DFT results

According to SevenNet-0 (machine-learned potential), cubic AlMoNbTi (F-43m) has a bulk modulus of 154 GPa. At the PET-OMAD-S (machine-learned potential) level, trigonal AlGaScN3 (P3m1) shows a bulk modulus of 225 GPa. According to PET-OMAD-S (machine-learned potential), tetragonal ordered Mg0.5Zn0.5S (P-4m2) has a bulk modulus of 65 GPa. At the DFT-PBEsol level, hexagonal diamond Sn shows a bulk modulus of 42 GPa. When Sn (I41/amd) is measured, the bulk modulus is 52 GPa (polycrystal, annealed, commercial purity). According to DFT-PBEsol, rhombohedral NbZrC (R3m) has a bulk modulus of 171 GPa. According to DFT-PBEsol, Na2LiF3 (Immm) has a bulk modulus of 55 GPa. According to PET-OMAD-S (machine-learned potential), tetragonal MoAl2 (P4/mmm) has a bulk modulus of 112 GPa. At the PBE+D3(BJ) level, 2H-SnS2 (P-3m1) (at 1.5 GPa) shows a bulk modulus of 49 GPa. Measurements on SnS2 (P-3m1) at ambient pressure find a bulk modulus of 27.9 GPa.